DFT results

| compound | space group | system | method | remark | result |
|---|---|---|---|---|---|
| 4H-carborundum | P63mc | complex of a Ti dopant on a Si site and a vacant C site, on the hexagonal site of C and the quasi-cubic site of Si, net spin 1 μB at charge -1 and 0 μB at charge -2 | HISS | such values missed their lab check | vertical emission energy if radiative (electron capture at charge -1) 0.50 eV; vertical photoionization energy (electron release from charge -2) 1.44 eV; vertical emission energy if radiative (hole capture at charge -2) 2.24 eV; vertical photoionization energy (hole release from charge -1) 3.19 eV |
| Cu3Au-type Pt3Sc | - | r2SCAN structure | r2SCAN + Boltzmann transport with a constant mean free path | this method missed its lab check | apparent carrier density from the size of the mean Hall coefficient at 295 K 2.15 ×10²² cm⁻³; Hall mobility at 295 K per nm of mean free path 2.86 cm²/(V s) |
| a-Al2O3 with a surface OH coverage of 7.2 per nm² | - | reaction MoCl5 → MoCl4* + Cl* at a full inhibitor layer of hexafluoroacetylacetone (enol) (bound by Hhfac + OH* → C5HO2F6* + H2O; 2.7 per nm²), 1.11 nm² cell, gas at 10 Pa | transition-state theory on rev-vdW-DF2//r2SCAN+rVV10 | not checked against measurements; a product has no bond to the surface, and might desorb; a surface atom is drawn up, over an unknown barrier; an unconfirmed saddle; one patch of a glass that a learned potential made; other bonds change too; the product can fall back, so it assumes a further step that takes 1 s; the slab has a lower form; with estimated vibrations | log10 of the net rate per site in s⁻¹, ignoring competing reactions (250 °C) -20.2; log10 of the net rate per site in s⁻¹, ignoring competing reactions (400 °C) -16.3; log10 of the net rate per site in s⁻¹, ignoring competing reactions (550 °C) -15.1 |
| NH3 adsorbed on Mo(110) precovered with 7.1 CO per nm² | - | 1.12 nm² cell | RPBE//rev-vdW-DF2 | the same calculation in rev-vdW-DF2 missed its lab check on clean surfaces | adsorption energy (negative if bound) -0.78 eV; change in adsorption energy from the clean surface (positive if weaker) -0.12 eV |
| wurtzite Al0.67Sc0.33N with Lu on 16.7% of the cation sites | - | stress-free, one quasi-random Al24Sc16Lu8N48 cell | LDA | the same calculation in r2SCAN+rVV10 missed its lab check | electromechanical coupling kt² 40.5 % |
| Pb3Ba5 | I4/mcm | r2SCAN structure | r2SCAN | the structure isn't fully relaxed; its Fermi surface is small, so slight doping could change this greatly | mean Fermi velocity 2.92 ×10⁵ m/s |
| β-ZrF4(-111) surface | - | reaction Zr* + 4 F* + 4 SiCl4(g) → Zr vacancy + ZrCl4(g) + 4 SiFCl3(g) at a top Zr atom (originally bonded to 6 F), 1.80 nm² cell | RPBE//r2SCAN+rVV10 | r2SCAN+rVV10 missed its lab check on which materials etch | overall reaction energy per atom removed -0.36 eV |
| C/t-MoSi2(112) adlayer system with atomic C on the Si termination | - | 1.24 nm² cell | rev-vdW-DF2 | the surface itself rearranges; may be far too high, as forms that rebuild the surface were set aside | work function (7.3 per nm²) 4.87 eV; mean Bader charge per adsorbate (7.3 per nm²) -2.10 e; work function (8.9 per nm²) 4.91 eV; mean Bader charge per adsorbate (8.9 per nm²) -2.15 e |
| monoclinic ZrO2 | P21/c | vacancy of O, on the O site with 4 Zr neighbours at a mean 2.21 Å, net spin 1 μB at charge +1 and 0 μB at charge 0, in a metastable form at charge +1 | DD-r2SCAN | such values missed their lab check | emission width at 0 K (electron capture at charge +1) 0.50 eV |
| Dy-doped polar orthorhombic Hf0.5Zr0.5O2 (Pca2₁) with Dy on 12.5% of cation sites and charge-compensating vacancies on 3.12% of O sites | - | stress-free, one quasi-random Hf14Zr14Dy4O62 cell, single domain, axis 1 the long one and 3 along the polarization as counted from fluorite | LDA | not checked against measurements; functionals disagree widely | piezoelectric constant e33 -0.83 C/m² |
| H-covered Ni(111) at a coverage of 19.2 H atoms/nm², starting from the clean surface | - | removal of one surface atom as Ni(g), 0.62 nm² cell | rev-vdW-DF2//r2SCAN+rVV10 | not checked against measurements; an upper bound; its electronic state is in doubt | removal energy (at the easiest site found, with any ligands taken from the surface) 6.19 eV |
| gas-phase reaction TiF3 → TiF2 + F | - | - | a collision-limit estimate on r2SCAN-D4//PBE0-D3(BJ) | not checked against measurements | log10 of an upper bound on the high-pressure rate constant in s⁻¹ (200 °C) -51.8; log10 of an upper bound on the high-pressure rate constant in s⁻¹ (300 °C) -39.8; log10 of an upper bound on the high-pressure rate constant in s⁻¹ (400 °C) -31.3 |